First-principles data

AlMg$_{2}$CuSe$_{4}$ (space group I$\bar{4}$2m, tetragonal), antisite Mg on the Cu sublattice, under the most favorable growth conditions for the defect by r²SCAN with HSE06 band edges → energy of defect formation with the Fermi level at the gap centre 0.31 eV